DFT results

The etch step *Zn + *OH + HF(g) → *Zn-F + H2O(g) (HF turning OH into H2O) on hydroxylated wurtzite ZnO(10-10), with 3.0 terminal OH, 3.0 bridging OH and 3.0 H2O per nm² (1.34 nm² cell) was studied in r2SCAN+rVV10 (remark: not checked against measurements), where its activation barrier (from the adsorbed state) equals 0.12 eV, its transition-state energy (relative to the separated reactants) equals -0.73 eV, its reverse barrier (from the adsorbed products) equals 0.35 eV and its overall barrier (largest rise from any state to a later one, desorption included) equals 0.75 eV.
Within RPBE//r2SCAN+rVV10, the reaction TaCl5 → TaCl4* + Cl* (dissociative adsorption) on bare monoclinic HfO2(-111) (1.31 nm² cell) (remark: r2SCAN+rVV10 missed its lab check on barriers) is found to have an activation barrier (from the adsorbed state) of 0.50 eV, a transition-state energy (relative to the separated reactants) of -0.77 eV and a reverse barrier of 0.31 eV.